First-principles data

At the BEEF-vdW level, a Ta2AuAl(110) slab (space group P4/mmm, No. 123) (8.1-Å-thick slab) shows a theoretical band gap of 0.00 eV.
At the vdW-DF3-opt1 level, Ta3B4 (space group Immm, No. 71) shows a DOS within ~0.4 eV of EF of 0.275 states/eV per atom.
According to DFT (r2SCAN), a neutral Cu interstitial in LiSc2BiO6 (space group R3, No. 146) (40 atoms per supercell) has a theoretical HOMO-LUMO gap of 0.951 eV.
At the DFT (LDA) level, a neutral In-on-As antisite (site 1 of 2) in In4NAs3 (space group Amm2, No. 38) (32-atom supercell, elemental reference states) (remark: doubtful: it includes the strain energy of another functional's geometry) shows a ΔEf of 1.21 eV.